First-principles data

Compound	System	Functional	Remark	Reactant adsorption energy (negative if bound) [eV]	Final-state energy with the by-product desorbed, referenced to the isolated reactants [eV]	ΔE (separated reactants → adsorbed products, before desorption) [eV]	E_des of the gas-phase product [eV]
(101) face of α-cristobalite (SiO2) bearing 4.9 single silanols (≡Si–OH) per square nanometre	reaction O-Si(NMe2)3* + NH3 → O-Si(NH2)(NMe2)2* + HNMe2 (co-reactant's ligand exchange; following O-H* + Si(NMe2)4 → O-Si(NMe2)3* + HNMe2; the grafted Si is bonded to one O of the surface), calculated in a cell of 1.63 square nanometers	HSE06-D3(BJ)//r2SCAN+rVV10 with a ωB97M-V cluster correction	not checked against measurements	-0.60	-0.01	-0.54	0.53